*CH3CH2I → *CH3CHI + *H on Ru(0001) predosed with oxygen to 9.8 atoms nm⁻², 1.02 nm² cell; harmonic transition-state theory on r2SCAN+rVV10//rev-vdW-DF2 (remark: the same calculation in rev-vdW-DF2 missed its lab check on clean surfaces' barriers; the layer rearranges into a higher form than its reference, and a lower one may exist; any barrier to entering the layer is left out); log10 of the reaction probability per collision from the gas (300 °C, if the layer doesn't block it) -2.4
monoclinic ZrO2 (P21/c), Ca on Zr's site next to interstitial H, charge 0, spin 1/2, about C1 symmetry, nucleus: O with 3 Zr at 2.11 to 2.17 Å and 1 O at 2.30 Å, 2.3 Å from the atom with the most spin; HSE06 hybrid DFT (remark: this charge is never the stable one); net p spin on the atom (in its PAW sphere) 0.273 electrons
reaction Al(C2H5)* + H* → Al* + C2H6* on Al-terminated D023-ZrAl3(110); harmonic transition-state theory on optB88-vdW//rev-vdW-DF2 (remark: the same calculation in rev-vdW-DF2 missed its lab check on barriers); log10 of the forward rate constant in s⁻¹ (200 °C, per site at unit coverages) -6.3; log10 of the forward rate constant in s⁻¹ (300 °C, per site at unit coverages) -2.9; log10 of the forward rate constant in s⁻¹ (400 °C, per site at unit coverages) -0.5; log10 of the backward rate constant in s⁻¹ (300 °C, per site at unit coverages) -4.1
interstitial H near the interface of amorphous Al2O3 on ZnO(11-20), 0.8 Å into the ZnO from interface 1, bonded to 1 O at charge +1, bonded to 2 Zn at charge -1; HSE06 hybrid DFT (remark: one site in one model); net spin moment (charge state 0) 1 μB; length of the H atom's shortest bond, to Zn (charge state 0) 1.866 Å; intrinsic atomic orbital (IAO) charge of the H atom (charge state 0) -0.11 e; largest Hirshfeld spin of one atom, on H (charge state 0) 0.26 μB
Be/Si co-substituted wurtzite AlN with cation-site fractions of 8.33% Be and 8.33% Si, stress-free, one quasi-random Al40Be4Si4N48 cell, uniform polarization reversal through the layered hexagonal structure; r2SCAN+rVV10 (remark: not checked against measurements); switching barrier 241.5 meV per formula unit; energy of the reversed state relative to the start, with the dopants left in place -2.1 meV per formula unit; spontaneous polarization (half the charge switched along c) 137.8 μC/cm²
Si dangling bond back-bonded to two Si and one O near the HfSiO4/Si(001) interface, 0.6 Å into the Si from interface 2, the lower (001) face of Si against HfSiO4, total charge 0, reaction: Si• + H2S → Si-SH + H; r2SCAN meta-GGA (remark: one path at one site in one model; the bonds that change differ from those named; the released atom ends up bonded, not free; only H's modes are counted; not checked against measurements); zero-point correction to the forward barrier (with hydrogen) -0.143 eV; zero-point correction to the forward barrier (with deuterium) -0.101 eV; zero-point correction to the reverse barrier (with hydrogen) -0.093 eV; zero-point correction to the reverse barrier (with deuterium) -0.066 eV; zero-point correction to the reaction energy (with hydrogen) -0.049 eV; zero-point correction to the reaction energy (with deuterium) -0.035 eV
amorphous HfO2 with 6.7 OH per nm², O atom (in a molecule with no bond to the surface; bonded to S; one of 2 alike) of intact adsorbed MeSO3H, coverage 0.84 per nm²; HSE06 ΔSCF on r2SCAN+rVV10 geometries (remark: its lab check passed, but had no case like this; one small patch, and a learned potential made the glass; at best metastable, as a reacted form is lower); core-level O 1s binding energy (from the vacuum level of the adsorbate-free surface, calibrated to one measured line) 536.81 eV; core-level O 1s binding-energy shift (relative to the substrate's own line) 2.46 eV
a shorted capacitor of wurtzite Al0.86Sc0.14N (0001) between Nb-ended NbN(111) electrodes, 8 cation planes thick, ordered alloy with zigzag chains of the rarer cation, rock-salt NbN strained to fit the film, abrupt single-domain model, at the interface that the polarization points away from; r2SCAN+rVV10 (remark: not checked against measurements); areal density of contacts from the film's Sc to the electrode's Nb 6.6 per nm²; shortest length of contacts from the film's Sc to the electrode's Nb 2.75 Å; mean length of contacts from the film's Sc to the electrode's Nb 3.33 Å
Ta2C (P-3m1, trigonal), Ge_{Ta}, rich limits set by the pure elements or spontaneous vacancies, ignoring other compounds; RPBE on r2SCAN geometries (remark: not checked against measurements); solution energy (Ta-rich, Ge from bulk Ge) 3.30 eV; solution energy (C-rich, Ge from bulk Ge) 2.30 eV
uncovered (111) face of copper, C atom (in C4H10AlO; bonded to 3 H and Al) of the adsorbed product of the step AlMe2(OiPr) → AlMe(OiPr)* + Me*, coverage 1.14 per nm²; RPBE ΔSCF on r2SCAN+rVV10 geometries (remark: its lab check passed, but had no case like this; the product may have lower forms; the hole is probably overscreened in this small cell); core-level C 1s binding energy (from the Fermi level, calibrated to one measured line) 283.73 eV
TiSi (Pnma, orthorhombic), V_Ti–Br complex, Br next to 4 Si and 4 Ti, host Si displaced off the lattice sites, including the vacancy's formation, Br taken from Br2 gas, removed Ti referred to the pure element; PBEsol on rescaled r2SCAN geometries (remark: not checked against measurements); solution energy (without zero-point energy) 4.67 eV; solution energy (with zero-point energy from r2SCAN) 4.69 eV
Au adatom on bare ZrN(100); r2SCAN+rVV10 (remark: the program warned about an electronic state); distance to the nearest Zr atom (at its lowest site) 2.91 Å; height above the clean surface's outermost atom (at its lowest site) 2.40 Å; Bader charge (at its lowest site) -0.72 e; magnitude of its Hirshfeld spin moment (at its lowest site) 0.00 μB